Computed values

crystal, space group, method, formation energy [eV per atom]
LuScN2, C2/m, GGA-PBEsol, -1.98
SnZn3TeSe3, Pm, HSE06 hybrid DFT, -0.59
B4P2AsSb, P-4m2, GGA-PBEsol, -0.06
HfSn2, Cmcm, TM, -0.41
LiYTe2, P4/mmm, TPSS, -1.32
Fe2Pt3Ni, C2/m, r2SCAN meta-GGA, -0.31
Rb2PdF2I2, Pmm2, PET-MAD-S 1.6 (machine-learned potential), -1.77
KTaSe2, P-6m2, DFT-LDA, -1.00